Calculated properties

Q: What does HSE06 hybrid DFT give for CuBiBaSe3 in Cmcm?
A: The computed bandgap is 2.10 eV.